Calculated properties

## interstitial B transport along the Σ3 (111)[1$\bar{1}$0] symmetric tilt grain boundary of CsCl-prototype RuAl
PBEsol results
remark: not checked against measurements; some host atoms leave their sites in the lowest form
segregation energy of the defect from the RuAl lattice interior (negative = trapped at the boundary): -0.25 eV